Q: What does the Bethe-Salpeter equation (on r²SCAN's bands) give for Na2C2O4 (P-1) (gap: G0W0)?
A: The Bethe-Salpeter binding energy E_b of the first singlet exciton is 3.782 eV, the energy offset ΔE of the lowest optically bright exciton from the lowest singlet state is 2585 meV, the E(first non-dark singlet) − E(S_1) is 152 meV, the total oscillator strength per unit volume of the lowest-energy bright exciton is 0.18 per nm³, the oscillator strength of the first bright exciton along its strongest polarization direction is 0.5 per nm³ and the energy of the lowest singlet exciton relative to the lowest triplet is 446.8 meV.

Q: What does the Bethe-Salpeter equation (on r²SCAN's bands) give for AlPO4 (I-43m)?
A: The Bethe-Salpeter binding energy E_b of the first singlet exciton is 2.295 eV, the energy offset ΔE of the lowest optically bright exciton from the lowest singlet state is 1034 meV, the total oscillator strength per unit volume of the lowest-energy bright exciton is 0.22 per nm³, the oscillator strength of the first bright exciton along its strongest polarization direction is 0.2 per nm³ and the energy of the lowest singlet exciton relative to the lowest triplet is 185.2 meV.

Q: What does the Bethe-Salpeter equation (on r²SCAN's bands) give for LuMg2TaO6 (R3)?
A: The Bethe-Salpeter binding energy E_b of the first singlet exciton is 1.295 eV, the energy offset ΔE of the lowest optically bright exciton from the lowest singlet state is 0.000 meV, the total oscillator strength per unit volume of the lowest-energy bright exciton is 0.22 per nm³, the oscillator strength of the first bright exciton along its strongest polarization direction is 0.7 per nm³ and the energy of the lowest singlet exciton relative to the lowest triplet is 234.1 meV.

Task: estimate the the Bethe-Salpeter equation (on r²SCAN's bands) result for Cs3SbS3 (P213, no. 198).
Answer: Bethe-Salpeter binding energy E_b of the first singlet exciton 1.280 eV, energy offset ΔE of the lowest optically bright exciton from the lowest singlet state 47 meV, E(first non-dark singlet) − E(S_1) 47 meV, total oscillator strength per unit volume of the lowest-energy bright exciton 0.33 per nm³, oscillator strength of the first bright exciton along its strongest polarization direction 0.3 per nm³ and energy of the lowest singlet exciton relative to the lowest triplet 320.6 meV